Calculated properties

Formula	Symmetry	System	Functional	Lattice constant c [Å]	Density [g/cm³]	Mean distance to the nearest neighbour [Å]	Shortest distance from F to its first shell of neighbours [Å]	Longest distance from F to its first shell of neighbours [Å]	Mean transverse strain [%]
rhombohedral VMoF₆	#148	uniaxial strain ∥ [112̄0]: +2.25%	HSE06	13.67	3.784	1.954	1.939	2.049	-0.201